| Formula | Method | Nearest-neighbour C_ads–Ni_surf distance [Å] | Nearest-neighbour N_ads–Ni_surf distance [Å] | Longest C-H bond length in the adsorbate [Å] | Adsorbate C–N bond length [Å] |
|---|---|---|---|---|---|
| CH2N adsorbate on Ni(111) | rev-vdW-DF2 | 2.10 | 1.84 | 1.10 | 1.34 |